{"formula": "orthorhombic ordered ZnS0.5Se0.5", "sg": "#31", "xc": "PET-OMat-S (machine-learned potential)", "configurational energy (Pm ordering taken as zero) [meV atom⁻¹]": -1.894}